Computed values

compound; symmetry; theory; result
Co3Ir2; P2/c, no. 13; r²SCAN; "states at the Fermi level per eV per atom of its element (Co 3d) 0.79; states at the Fermi level per eV per atom of its element (Ir 5d) 0.79"
GdHg3; P6_3/mmc, no. 194; r²SCAN; "states at the Fermi level per eV per atom of its element (Gd 5d) 1.02; states at the Fermi level per eV per atom of its element (Gd 4f) 0.066; states at the Fermi level per eV per atom of its element (Hg 5d) 0.019"
Mg2CuAg; P4/mmm; r²SCAN; "states at the Fermi level per eV per atom of its element (Cu 3d) 0.055; states at the Fermi level per eV per atom of its element (Ag 4d) 0.026"
Nb4SnC2Sb; P-6m2, no. 187; r²SCAN; "states at the Fermi level per eV per atom of its element (Nb 4d) 0.83; states at the Fermi level per eV per atom of its element (Sn 5s) 0.038; states at the Fermi level per eV per atom of its element (Sn 5p) 0.23; states at the Fermi level per eV per atom of its element (C 2p) 0.092; states at the Fermi level per eV per atom of its element (Sb 5s) 0.031; states at the Fermi level per eV per atom of its element (Sb 5p) 0.30"